{"compound": "F in place of N at the 180° domain wall on (21-30) in wurtzite GaN", "system": "an IDB* with a kink every 2½ cells, whose step moves those kinks, charge +2, one defect per 87 Å² of wall", "method": "HSE06 on r2SCAN+rVV10 geometries", "remark": "not checked against measurements; uncorrected for its images' field, which can attract the wall", "domain-wall binding energy of the defect (positive = bound) [eV]": 0.352, "absolute energy difference between the two domains [eV]": 0.000}
{"compound": "substitutional W_Hf defect at the (100) 180° domain wall of Pca2_1 HfO2", "system": "with the tetragonal pattern kept and the polar layers in register, charge +2, defect at (0, 0, 0) of the non-polar parent's cell, one defect per 51 Å² of wall", "method": "PBEsol on r2SCAN+rVV10 geometries", "remark": "not checked against measurements; the fixed cell favours places midway through a step; uncorrected for its images' field, which can attract the wall", "domain-wall binding energy of the defect (positive = bound) [eV]": 0.095}
{"compound": "Y in place of Hf paired with a vacancy of O at the 180° domain wall on (110) in polar orthorhombic (Pca21) Hf0.5Zr0.5O2", "system": "with the tetragonal pattern reversed and the polar layers in register, cations ordered in planes that alternate along c, charge +1, defect at (0, 0, 0) and (0.25, -0.25, 0.25) of the non-polar parent's cell, 3-fold O site, one defect per 74 Å² of wall", "method": "PBEsol on r2SCAN+rVV10 geometries", "remark": "not checked against measurements; uncorrected for its images' field, which can attract the wall", "domain-wall binding energy of the defect (positive = bound) [eV]": 0.918, "absolute energy difference between the two domains [eV]": 0.000}
{"compound": "Cd substituting for Al at the 180° domain wall on (11-20) in wurtzite AlN", "system": "the armchair inversion boundary, charge -1, one defect per 107 Å² of wall", "method": "PBEsol on r2SCAN+rVV10 geometries", "remark": "not checked against measurements; uncorrected for its images' field, which can attract the wall", "domain-wall binding energy of the defect (positive = bound) [eV]": 0.024, "absolute energy difference between the two domains [eV]": 0.000}